{"formula": "Pd2Ga2Cd", "sg": "P-3m1", "xc": "PBEsol", "calculated energy band gap [eV]": 0.0}